BeAg2SiTe4 [I-4] by r2SCAN+rVV10 and r2SCAN → longitudinal piezoelectric e constant maximised over direction 0.09 C m⁻², maximum longitudinal piezoelectric strain constant 1.8 pC/N, maximum shear piezoelectric response d_shear 5.8 pC/N, magnitude of the hydrostatic piezoelectric coefficient dh 0.0 pC/N, maximum g33 over all directions 19.1 mV m/N, highest thickness coupling coefficient k_t² 0.1 %
ordered Mg0.125Zn0.875O [Cm] by DFT (r2SCAN) → longitudinal piezoelectric e constant maximised over direction 1.32 C m⁻², maximum longitudinal piezoelectric strain constant 12.6 pC/N, maximum shear piezoelectric response d_shear 17.3 pC/N, magnitude of the hydrostatic piezoelectric coefficient dh 0.4 pC/N, maximum g33 over all directions 120 mV m/N, highest thickness coupling coefficient k_t² 9.2 %
SnNiO3 [R3c] by r2SCAN+U and HSE06 → longitudinal piezoelectric e constant maximised over direction 0.53 C m⁻², maximum longitudinal piezoelectric strain constant 2.5 pC/N, maximum shear piezoelectric response d_shear 3.3 pC/N, magnitude of the hydrostatic piezoelectric coefficient dh 1.2 pC/N, maximum g33 over all directions 24.3 mV m/N, highest thickness coupling coefficient k_t² 1.0 %
ordered In0.5Al0.5N [I-42d] by DFT (r2SCAN) → longitudinal piezoelectric e constant maximised over direction 0.70 C m⁻², maximum longitudinal piezoelectric strain constant 2.7 pC/N, maximum shear piezoelectric response d_shear 5.0 pC/N, magnitude of the hydrostatic piezoelectric coefficient dh 0.0 pC/N, maximum g33 over all directions 28.9 mV m/N, highest thickness coupling coefficient k_t² 1.5 %
Al3CrO6 [Pc] by r2SCAN+U and HSE06 → longitudinal piezoelectric e constant maximised over direction 0.50 C m⁻², maximum longitudinal piezoelectric strain constant 1.4 pC/N, maximum shear piezoelectric response d_shear 2.3 pC/N, magnitude of the hydrostatic piezoelectric coefficient dh 1.2 pC/N, maximum g33 over all directions 15.8 mV m/N, highest thickness coupling coefficient k_t² 0.6 %
AlRhZrMg [F-43m] by DFT (r2SCAN) → longitudinal piezoelectric e constant maximised over direction 1.23 C m⁻², maximum longitudinal piezoelectric strain constant 6.7 pC/N, maximum shear piezoelectric response d_shear 11.7 pC/N, magnitude of the hydrostatic piezoelectric coefficient dh 0.0 pC/N, maximum g33 over all directions 18.9 mV m/N, highest thickness coupling coefficient k_t² 1.7 %
ordered Mg0.4Hg0.2Zn0.4Se [I-4m2] by r2SCAN+rVV10 and r2SCAN → longitudinal piezoelectric e constant maximised over direction 0.31 C m⁻², maximum longitudinal piezoelectric strain constant 5.6 pC/N, maximum shear piezoelectric response d_shear 11.8 pC/N, magnitude of the hydrostatic piezoelectric coefficient dh 0.0 pC/N, maximum g33 over all directions 58.6 mV m/N, highest thickness coupling coefficient k_t² 1.1 %
Y4O4S3 [Amm2] by DFT (r2SCAN) → longitudinal piezoelectric e constant maximised over direction 0.28 C m⁻², maximum longitudinal piezoelectric strain constant 5.0 pC/N, maximum shear piezoelectric response d_shear 12.9 pC/N, magnitude of the hydrostatic piezoelectric coefficient dh 0.3 pC/N, maximum g33 over all directions 32.9 mV m/N, highest thickness coupling coefficient k_t² 0.3 %